* SrAsS$_3$ (P1, no. 1): r²SCAN+rVV10 bulk modulus 26 GPa
* Ca$_4$K$_3$F$_{12}$ (Im-3, no. 204): r²SCAN states at the Fermi level 0.87 per eV per atom
* C$_7$H$_5$Cl$_2$NO (Cc, no. 9): r²SCAN+rVV10 electrons per atom (filled shells, C 2p) 2.6, band centre from the valence band top (filled shells, C 2p) -5.04 eV, electrons per atom (filled shells, H 1s) 0.7, band centre from the valence band top (filled shells, H 1s) -6.27 eV, electrons per atom (filled shells, O 2p) 4.7, band centre from the valence band top (filled shells, O 2p) -3.34 eV
* Sr2Au6Ge3 (P-62m): r²SCAN electrons per atom (filled shells, Au 5d) 9.7, band centre from the Fermi level (filled shells, Au 5d) -4.80 eV, electrons per atom (filled shells, Ge 4s) 1.6, band centre from the Fermi level (filled shells, Ge 4s) -8.92 eV, electrons per atom (filled shells, Ge 4p) 3.3, band centre from the Fermi level (filled shells, Ge 4p) -3.43 eV
* Tl$_3$Eu (P6$_3$/mmc, no. 194), 151Eu nuclear gamma resonance (NGR) spectrum: r²SCAN isomer shift against EuF3 (Eu) -10.7 mm/s, quadrupole coupling (Eu) 3.40 mm/s, field gradient Vzz (Eu) 2.70 ×10²¹ V/m², field gradient's asymmetry (Eu) 0.15
* AcNa$_2$KI$_6$ (R3, no. 146): r²SCAN+rVV10 electrons per atom (filled shells, K 3p) 6.0, band centre from the valence band top (filled shells, K 3p) -12.38 eV, electrons per atom (filled shells, Ac 6d) 1.7, electrons per atom (filled shells, Ac 5f) 0.5, band centre from the valence band top (filled shells, Ac 5f) -1.55 eV, electrons per atom (filled shells, I 5p) 5.5
* HgIn2UI6 (P1): r²SCAN+U electrons per atom (filled shells, Hg 5d) 10, band centre from the valence band top (filled shells, Hg 5d) -5.07 eV, electrons per atom (filled shells, In 5s) 1.9, band centre from the valence band top (filled shells, In 5s) -2.89 eV, electrons per atom (filled shells, In 5p) 1.0, electrons per atom (filled shells, U 6d) 2.4
* AlGaMgO$_4$ (P4$_1$22, no. 91): r²SCAN bulk modulus 205 GPa
* Mn$_2$ZnS$_4$ (Fd-3m, no. 227): r²SCAN log moment slope with log volume 0.49, hydrostatic bulk modulus 83.3 GPa
* TaTe$_2$ (R3m, no. 160): HSE calculated least direct gap 0.36 eV
* MgCa$_2$H$_6$ (P-3m1, no. 164): r²SCAN calculated band gap 2.5 eV
* CoB$_2$O$_4$ (C2/c, no. 15): HSE sizes of the largest moments within atomic spheres (Co) 2.64 μB
* InZn$_5$ (Cmmm, no. 65): r²SCAN mean Bader charge (Zn) -0.01 e, mean Bader charge (In) 0.05 e
* Lu$_2$NS (P6$_3$/mmc, no. 194): r²SCAN formation energy -2.1 eV per atom
* Al$_2$ZnPtY (I4mm, no. 107): r²SCAN states at the Fermi level per eV per atom of its element (Y 4d) 0.78, states at the Fermi level per eV per atom of its element (Pt 5d) 0.23, states at the Fermi level per eV per atom of its element (Zn 3d) 0.017, states at the Fermi level per eV per atom of its element (Al 3p) 0.37
* La6Co3In (P21/m): r²SCAN formation energy -0.1 eV per atom
* In$_2$AuLa (Cmcm, no. 63): r²SCAN states at Fermi level with spin-orbit coupling 0.43 per eV per atom
* PuPa$_3$O$_8$ (Pm-3m, no. 221): r²SCAN+U nearest neighbours (Pa–O) 2.35 Å, nearest neighbours (Pu–O) 2.42 Å
* beta-Mn-type Al$_2$Mo$_3$C: r²SCAN bulk modulus 232 GPa [measured: bulk modulus = 221 GPa (β-Mn type, polycrystal, 298 K, Birch equation of state fit, high-pressure XRD)]
* La$_2$GeS$_5$ (Pbam, no. 55): r²SCAN states at the Fermi level per eV per atom of its element (La 5d) 0.003, states at the Fermi level per eV per atom of its element (La 4f) 0.005, states at the Fermi level per eV per atom of its element (Ge 4s) 0.013, states at the Fermi level per eV per atom of its element (Ge 4p) 0.010, states at the Fermi level per eV per atom of its element (S 3p) 0.059
* Pt$_8$Ge$_2$B (C2/m, no. 12): r²SCAN states at the Fermi level 0.35 per eV per atom
* Pu$_2$BiNa$_3$Te$_6$ (C2/m, no. 12): r²SCAN+rVV10 shifted to the HSE06 gap refractive index at long wavelengths 2.70, electronic permittivity 7.29, refractive index at 589 nm 2.99, birefringence at long wavelengths 0.205, birefringence at 589 nm 0.347, onset of direct absorption at 1 per μm 2.27 eV
* Zn$_4$MgLa$_2$Ge$_3$ (P-4m2, no. 115): r²SCAN reflectance (450 nm) 54 %, reflectance (550 nm) 55 %, reflectance (633 nm) 51 %, reflectance (650 nm) 51 %
* FeTaSi (Cmcm, no. 63): r²SCAN nearest neighbours (Fe–Si) 2.33 Å, nearest neighbours (Ta–Si) 2.60 Å
* AmLi$_4$Sb$_2$ (R-3m, no. 166): r²SCAN calculated band gap with spin-orbit coupling 0.00 eV
* InZn$_3$Mg$_4$ (P4/mmm, no. 123): r²SCAN colour CIELAB (L*) 89, colour CIELAB (a*) 6, colour CIELAB (b*) -5, colour CIELAB (C*) 8
* TiPd9Sb2 (P4/mmm): r²SCAN mean interband ε2 from 800 to 2500 nm 44
* Ti$_2$LaSrO$_6$ (Pc, no. 7): r²SCAN+U nearest neighbours (Ti–O) 1.95 Å, nearest neighbours (La–O) 2.45 Å, nearest neighbours (Sr–O) 2.51 Å
* GaZnCa$_2$ (Amm2, no. 38): r²SCAN permittivity at 633 nm (ε1) -9.2, permittivity at 633 nm (ε2) 12
* RhS$_2$O$_6$F$_2$ (P-1, no. 2): r²SCAN+rVV10 field gradient Vzz (Rh) -12.4 ×10²¹ V/m², field gradient's asymmetry (Rh) 0.06, field gradient Vzz (S) 7.63 ×10²¹ V/m², field gradient's asymmetry (S) 0.35, quadrupole coupling size (S) 12.8 MHz, highest NQR line (S) 6.53 MHz
* WFe$_4$Sr$_5$O$_{15}$ (C2/m, no. 12): r²SCAN+U mean Bader basin volume (Sr) 15.5 Å³, mean Bader basin volume (Fe) 7.0 Å³, mean Bader basin volume (W) 8.2 Å³, mean Bader basin volume (O) 12.3 Å³
* Zn$_2$CuSc (F-43m, no. 216): r²SCAN wavelength (dip in reflectance) 410 nm, reflectance (dip in reflectance) 34 %